crystal & system & theory & remark & log10 of the rate constant (s⁻¹) for reaction from the adsorbed state at 100 °C & log10 of the rate constant (s⁻¹) for reaction from the adsorbed state at 200 °C & log10 of the rate constant (s⁻¹) for reaction from the adsorbed state at 300 °C & log10 of the rate constant (s⁻¹) for reaction from the adsorbed state at 400 °C \\
\hline
Si(100)-2×1 slab with one OH on every dimer atom on one side of the row and one H on every dimer atom on the other & reaction O-H* + ZrCl4 → O-ZrCl3* + HCl (first ligand exchange), simulation cell of area 1.18 nm² & transition-state theory on HSE06-D3(BJ)//r2SCAN+rVV10 & r2SCAN+rVV10 missed its lab check on barriers & 4.6 & 6.3 & 7.5 & 8.3 \\